Calculated properties

With HSE06, we obtain for the SnAu3Sb2 (100) surface (I4/mmm) (d_slab = 8.0 Å) (remark: doubtful) an electronic density of states near the Fermi level (within about 0.2 eV) of 0.348 states/eV per atom.
With LDA, we obtain for the (100) surface of YFeGe (I4/mmm) (8.0 Å film) an electronic density of states near the Fermi level (within about 0.2 eV) of 0.955 states/eV per atom, a spin polarization near E_F of -35.57 % and a largest atomic spin magnetic moment of 1.417 Bohr magnetons.
Calculations on a (100) film of In2Au2Ca (thickness ≈ 9 Å, indices referred to the ordered cell) with HSE06 yield an electronic density of states near the Fermi level (within about 0.2 eV) of 0.508 states/eV per atom.
Calculations on the InPt3 (0001) surface (P6_3/mmc) (d_slab = 11.5 Å) with r2SCAN+rVV10 yield an electronic density of states near the Fermi level (within about 0.2 eV) of 0.836 states/eV per atom.
Calculations on the CuAg2Mg (100) surface (I4/mmm) (d_slab = 6.0 Å) with r2SCAN yield an electronic density of states near the Fermi level (within about 0.2 eV) of 0.325 states/eV per atom.
Calculations on ZnCo4 (I4/m) with HSE06 yield an electronic density of states near the Fermi level (within about 0.2 eV) of 0.395 states/eV per atom, a spin polarization near E_F of -45.86 % and a largest atomic spin magnetic moment of 1.955 Bohr magnetons.
With optB88-vdW, we obtain for the IrLaAs2 (11-20) surface (R-3m) (d_slab = 10.2 Å) an electronic density of states near the Fermi level (within about 0.2 eV) of 0.502 states/eV per atom.
Calculations on AuPd2Zr (I4/mmm) with r2SCAN yield an electronic density of states near the Fermi level (within about 0.2 eV) of 0.323 states/eV per atom and an average Fermi velocity of 6.030 10⁵ m/s.
Calculations on the (010) surface of La2Ni2Ga (C2/c) (5.5 Å film) with HSE06 yield an electronic density of states near the Fermi level (within about 0.2 eV) of 0.539 states/eV per atom.
With HSE06, we obtain for the WTa2 (001) surface (I4/mmm) (d_slab = 14.6 Å) an electronic density of states near the Fermi level (within about 0.2 eV) of 0.624 states/eV per atom.
Calculations on the Cu4Ni4Pd (100) surface (I4/mmm) (d_slab = 7.6 Å) with MS-B86bl yield an electronic density of states near the Fermi level (within about 0.2 eV) of 0.676 states/eV per atom, a spin polarization near E_F of -53.72 % and a largest atomic spin magnetic moment of 0.820 Bohr magnetons.
Calculations on VSnSSe3 (Pm) with rVV10 yield an electronic density of states near the Fermi level (within about 0.2 eV) of 0.504 states/eV per atom, a spin polarization near E_F of 38.40 % and a largest atomic spin magnetic moment of 0.744 Bohr magnetons.
With HSEsol, we obtain for the AlCuTi (11-20) surface (P-6m2) (d_slab = 10.5 Å) an electronic density of states near the Fermi level (within about 0.2 eV) of 0.627 states/eV per atom.
Calculations on Ir2CaO6 (P-31m) with PBEsol yield an electronic density of states near the Fermi level (within about 0.2 eV) of 0.737 states/eV per atom, a spin polarization near E_F of 58.25 % and a largest atomic spin magnetic moment of 0.459 Bohr magnetons.
With v2-sregTM, we obtain for the (001) facet of neptunium dodecaboride (NpB12) (Fm-3m) (d_slab = 11.1 Å) an electronic density of states near the Fermi level (within about 0.2 eV) of 0.238 states/eV per atom, a spin polarization near E_F of -8.76 % and a largest atomic spin magnetic moment of 3.163 Bohr magnetons.
With PBEsol, we obtain for the AgCoTi4 (101) surface (P4/mmm) (d_slab = 11.3 Å) an electronic density of states near the Fermi level (within about 0.2 eV) of 0.899 states/eV per atom and a largest atomic spin magnetic moment of 0.000 Bohr magnetons.